| Compound | Space group | Theory | Electron effective mass [m_0] |
|---|---|---|---|
| O7 Te1 Zn4 | No. 216 | DFT-r2SCAN | 0.17 |